| formula | space group | case | lab value | functional | remark | result |
|---|---|---|---|---|---|---|
| wurtzite CdS | P63mc | -1% uniaxial strain along [1-100] | unstrained CdS (P63mc): thermal conductivity = 20 W/(m K) (300 K, approximate), thermal conductivity = 20 W/(m K) (along c, 300 K); unstrained CdS (greenockite, P63mc): thermal conductivity = 14 W/(m K) (in the basal plane) | DFT (PBEsol) | - | lowest zone-center optical phonon frequency (negative if imaginary) 42.20 cm-1; average κ_L at 300 K 13.46 W/(m K); κ_L perpendicular to c at 300 K 13.22 W/(m K); c-axis lattice thermal conductivity at 300 K 13.95 W/(m K); average κ_L at 300 K (isotopically pure) 14.17 W/(m K) |
| Sr4O3 | P-43m | on the lattice of Ba4O3 | - | r2SCAN meta-GGA | - | mean NN distance 2.559 angstrom; mean Sr-site bond distance (CN = 3) 2.559 angstrom |
| MgAl2TiO6 | R3, #146 | under uniaxial strain of -1.2% in the [0001] direction | - | rigid-ion Morse (force field) | without LO-TO splitting | highest optical phonon frequency at Γ 862 cm-1 |
| CaZrP2O8 | C2/m, #12 | in the SrZrP2O8 lattice | - | r2SCAN meta-GGA | - | calculated smallest valence-to-conduction band gap at the same k-point 4.356 eV |